Calculated properties

Crystal  Space group  Case  Functional  Remark  Axial hyperfine parameter b of ⁹¹Zr (defined by A∥ = a + 2b) [MHz]
HfZrO4  Pc  Ga on Hf's site next to N on O's site, polar orthorhombic phase, Hf and Zr in alternate (001) planes, charge -1, spin 1/2, on the O site with 2 Hf and 1 Zr at a mean 2.11 Å, about C1 symmetry, nucleus: Zr with 6 O at 2.02 to 2.31 Å and 1 N at 2.25 Å, 2.25 Å from the atom with the most spin  r2SCAN on HSE06 geometries  this charge is never the stable one; the isotropic part lacks core polarization; in a test radical the isotropic part was over 25% off the all-electron value  -0.75
monoclinic O2Zr  -  S atom occupying an O lattice site (S_{O}), charge -1, spin 1/2, on the O site with 3 Zr at a mean 2.09 Å, about C1 symmetry, nucleus: Zr with 6 O at 2.15 to 2.29 Å and 1 S at 2.42 Å, with the most spin  PBEsol on HSE06 geometries  hardly checked against measurements for such a metal; the orbital term is left out, and may be large; the isotropic part lacks core polarization  7.65